Computed values

AlCoMn2 in F-43m, cubic, ε_[001] = +1%, uniaxial
functional: HLE17
highest spin moment of any atom: 3.757 μ_B